Formula	System	Method	Remark	Result
AlI2_ads + CuCl_ads → AlClI2_ads + Cu_ads on mixed Al/Cu-terminated η2-CuAl(001) (b < c < a)	-	optB88-vdW//rev-vdW-DF2	this method puts whole depositions too far uphill	reaction energy (each species adsorbed separately) 0.08 eV
the reaction Co(CO)* → Co* + CO* on Si-terminated CoSi2(111) precovered with 16.1 Si per nm²	1.12 nm² cell	optB88-vdW//rev-vdW-DF2	the same calculation in rev-vdW-DF2 missed its lab check on clean surfaces' barriers; the saddle has no imaginary mode on a rigid slab; the top lies below the separated reactants or products	energy of the transition state less that on the clean surface, both relative to the gas 0.93 eV
abstraction SiH(CH3)3(g) + Br(g) → SiH(CH2)(CH3)2(g) + HBr(g)	-	CCSD(T)//ωB97X-D3(BJ)	-	reaction enthalpy at 298 K 57.0 kJ/mol
oxygen vacancy near the a-La2O3/a-HfO2 interface	4.5 Å into the amorphous La2O3 from interface 2, at a site bonded to 4 La	TASK	one site in one model; shallow levels aren't counted; a lower structure may be missing	stable charge with the Fermi level at the VBM of amorphous La2O3 2 e; stable charge with the Fermi level at the CBM of amorphous La2O3 0.00 e